crystal	space group	theory	result
Pt$_{9}$Cu$_{2}$In	P4/mmm, no. 123	r2SCAN	interband ε2 (3 eV) 11; interband ε2 (5 eV) 4.6
Mg$_{5}$NiAg$_{6}$	Immm, no. 71	r2SCAN	interband ε2 (0.5 eV) 67; interband ε2 (0.75 eV) 43; interband ε2 (1 eV) 31; interband ε2 (1.25 eV) 29; interband ε2 (1.5 eV) 20; interband ε2 (2 eV) 10
Ti$_{4}$V$_{2}$Mo	R$\bar{3}$m, no. 166	r2SCAN	interband ε2 (3 eV) 18; interband ε2 (5 eV) 9.1
TaV$_{2}$W$_{2}$Si$_{10}$	I4/mmm, no. 139	r2SCAN	interband ε2 (0.5 eV) 49; interband ε2 (0.75 eV) 33; interband ε2 (1 eV) 18; interband ε2 (1.25 eV) 13; interband ε2 (1.5 eV) 9.9; interband ε2 (2 eV) 16
ordered Zr$_{0.75}$Ti$_{0.25}$Au	P4mm, no. 99	r2SCAN	interband ε2 (3 eV) 15; interband ε2 (5 eV) 9.0
Zr$_{2}$NiSb$_{2}$	P6$_{3}$/mmc, no. 194	r2SCAN	interband ε2 (0.5 eV) 64; interband ε2 (0.75 eV) 41; interband ε2 (1 eV) 32; interband ε2 (1.25 eV) 25; interband ε2 (1.5 eV) 21; interband ε2 (2 eV) 17
Ba$_{2}$Pt	Fm$\bar{3}$m, no. 225	r2SCAN	interband ε2 (3 eV) 4.5; interband ε2 (5 eV) 4.6
CaY3Pt8	P3m1	r2SCAN	interband ε2 (3 eV) 16; interband ε2 (5 eV) 6.2
Ca$_{2}$Ag$_{3}$Al$_{5}$	Ibam, no. 72	r2SCAN	interband ε2 (3 eV) 13; interband ε2 (5 eV) 4.1
La$_{4}$BiTeS$_{2}$	Imma, no. 74	r2SCAN+rVV10	interband ε2 (0.5 eV) 34; interband ε2 (0.75 eV) 16; interband ε2 (1 eV) 8.7; interband ε2 (1.25 eV) 6.1; interband ε2 (1.5 eV) 6.7; interband ε2 (2 eV) 4.9
Li3DySb2	P-3m1	r2SCAN	interband ε2 (3 eV) 13; interband ε2 (5 eV) 11
La$_{3}$Ir$_{2}$Pd$_{2}$Si$_{4}$	Immm, no. 71	r2SCAN	interband ε2 (0.5 eV) 44; interband ε2 (0.75 eV) 39; interband ε2 (1 eV) 29; interband ε2 (1.25 eV) 17; interband ε2 (1.5 eV) 16; interband ε2 (2 eV) 13
DyZn12	I4/mmm	r2SCAN	interband ε2 (0.5 eV) 59; interband ε2 (0.75 eV) 53; interband ε2 (1 eV) 45; interband ε2 (1.25 eV) 32; interband ε2 (1.5 eV) 30; interband ε2 (2 eV) 35
Fe$_{2}$NiGa	I4/mmm, no. 139	r2SCAN	interband ε2 (3 eV) 10; interband ε2 (5 eV) 6.7
LiBa$_{2}$Pb$_{6}$	Fm$\bar{3}$m, no. 225	r2SCAN	interband ε2 (3 eV) 9.9; interband ε2 (5 eV) 4.2
YAu$_{2}$Al	P6$_{3}$/mmc, no. 194	r2SCAN	interband ε2 (3 eV) 10; interband ε2 (5 eV) 7.7
Pd$_{2}$PTe$_{2}$	P6$_{3}$/mmc, no. 194	r2SCAN+rVV10	interband ε2 (3 eV) 9.5; interband ε2 (5 eV) 5.0
V$_{6}$CrFe$_{2}$	P$\bar{3}$m1, no. 164	r2SCAN	interband ε2 (0.5 eV) 108; interband ε2 (0.75 eV) 75; interband ε2 (1 eV) 56; interband ε2 (1.25 eV) 42; interband ε2 (1.5 eV) 35; interband ε2 (2 eV) 28
ordered Hf$_{0.5}$Ti$_{0.5}$Ni	R$\bar{3}$m, no. 166	r2SCAN	interband ε2 (3 eV) 13; interband ε2 (5 eV) 10
Y4Rh3Au	P4/mmm	r2SCAN	interband ε2 (3 eV) 8.7; interband ε2 (5 eV) 8.8
YPt3Cu2	P6/mmm	r2SCAN	interband ε2 (3 eV) 10; interband ε2 (5 eV) 4.0
Ag$_{2}$CuGeSe$_{4}$	I$\bar{4}$, no. 82	r2SCAN	interband ε2 (0.5 eV) 20; interband ε2 (0.75 eV) 9.7; interband ε2 (1 eV) 5.6; interband ε2 (1.25 eV) 2.5; interband ε2 (1.5 eV) 1.3; interband ε2 (2 eV) 4.2
BiAlMg6	Amm2	r2SCAN	interband ε2 (0.5 eV) 127; interband ε2 (0.75 eV) 105; interband ε2 (1 eV) 74; interband ε2 (1.25 eV) 57; interband ε2 (1.5 eV) 39; interband ε2 (2 eV) 22
YCoSiN	P4/nmm, no. 129	r2SCAN	interband ε2 (0.5 eV) 1.2; interband ε2 (0.75 eV) 4.9; interband ε2 (1 eV) 7.4; interband ε2 (1.25 eV) 6.8; interband ε2 (1.5 eV) 8.2; interband ε2 (2 eV) 6.4